First-principles data

Crystal, Space group, Case, lab value, Functional, Remark, Result
NiNb2O6, Pbcn, -, -, r²SCAN+U, the magnetic order is undecided, site magnetic moment (max.) 1.70 Bohr magnetons; saturation magnetisation μ_0M_s 0.23 T; energy of the lowest non-ferromagnetic order relative to the ferromagnetic state 0.0 meV per magnetic atom
S2Sc, Immm, -, -, r²SCAN, -, formation energy per atom -1.72 eV/atom
PPrRh2, Cmcm, -, -, "Meep, on r²SCAN", -, wire grid polarizer contrast ratio at 365 nm 28.0 dB; transmittance of the wire-grid polariser at a wavelength of 365 nm 66 %
Ba2HfS4, I4/mmm, "element: S, site: S2", -, the Bethe-Salpeter equation for an X-ray absorption spectrum (on r²SCAN's bands), at one of S's 2 sites, σ_abs at the first S K-edge XAS peak (BSE) 0.21 Mb
AgNaPdSe2, Cmc21, -, -, r²SCAN, -, volume 20.9 Å^3/atom
BCu2InS4, I-42m, temperature: 300, -, r²SCAN, -, "maximum directional lattice thermal conductivity at 300 K from the Boltzmann transport equation with r2SCAN 6.82 W m-1 K-1; isotopically pure average lattice thermal conductivity at 300 K (r2SCAN, BTE) 6.22 W m-1 K-1; relative weight of four-phonon processes in the scattering of heat-conducting phonons at 300 K (r2SCAN Boltzmann transport) 12.0 %; r2SCAN BTE mean free path Λ50 at 50% thermal conductivity accumulation at 300 K 121.0 nm; lattice thermal conductivity κa at 300 K from r2SCAN BTE calculations 6.82 W m-1 K-1; phonon thermal conductivity along b at 300 K from r²SCAN Boltzmann transport calculations 6.82 W m-1 K-1"
O2ScSn, R-3m, -, -, r²SCAN, -, formation energy per atom -2.64 eV/atom
B8 BeSe, -, -, -, "HSE06 with spin-orbit coupling where it matters, at 300 K", -, hole density-of-states effective mass (HSE06) 1.14 m_e
Nb4O15Sr5, P-3m1, -, Nb4O15Sr5 (phase not stated): density = 5.49 g/cm³ (from XRD lattice parameters), r²SCAN, -, crystal density 5.45 g/cc; ΔE vs. competing phases 15 meV/atom; cohesion energy 6.42 eV/atom
Cd(OH)Cl, P63mc, -, -, r²SCAN+D4, without LO-TO splitting, highest Γ-point phonon frequency 3731 cm⁻¹
LaMnO6SbSr, Pc, -, -, r²SCAN+U, -, magnetic moment 0.00 μB per atom
10H-SZn, -, -, "SZn (sphalerite, F-43m): band gap = 3.6 eV (at Γ)", DD-r²SCANH with spin-orbit coupling, -, calculated bandgap 3.92 eV
AgF6Rb2Sc, Fm-3m, -, -, r²SCAN, -, formation energy per atom -3.20 eV/atom
Ge(OH)Cl, C2/m, -, -, r²SCAN+rVV10, -, frequency of the highest optical mode at q = 0 neglecting LO–TO splitting 3661 cm⁻¹
Y2GaTe, Cmcm, -, -, HSE, -, calculated bandgap 0.00 eV
MgRu5V4, P4/mmm, -, -, r²SCAN, -, crystal density 8.89 g/cc; ΔE vs. competing phases 7 meV/atom; cohesion energy 5.53 eV/atom; density of states at the Fermi energy 0.74 per eV per atom
chalcopyrite InLiSe2, -, -, -, "PBEsol, with HSE06's band energies", -, μ(m*_DOS/m0)^(3/2) for electrons 28 cm² V⁻¹ s⁻¹; c-axis electron mobility 200 cm² V⁻¹ s⁻¹
BaCd2P2, P-3m1, (20-21) surface, -, r²SCAN, -, specific surface energy 0.57 J m⁻²
GeN4SiZn2, Pmn21, -, -, "r²SCAN, from the elastic constants", -, polycrystalline longitudinal sound velocity 7.93 km/s; shear-wave speed in the polycrystal 4.48 km/s; Debye temperature (TD) derived from the elastic tensor 668 K
YPtSn, Pnma, -, -, r²SCAN, -, formation energy per atom -1.17 eV/atom
behierite (BO4Ta), -, -, -, r²SCAN, -, formation energy per atom -2.93 eV/atom
Cd2Se4SrZn, I-4, -, -, r²SCAN+rVV10, -, maximum directional lattice thermal conductivity at 300 K from the Boltzmann transport equation with r2SCAN 0.93 W m-1 K-1
Br8CuMn3, C2/m, -, -, r²SCAN+rVV10, -, formation energy per atom -1.00 eV/atom
PrSbTe, P4/nmm, -, -, GGA-PBEsol, 4f levels left out, calculated bandgap 0.00 eV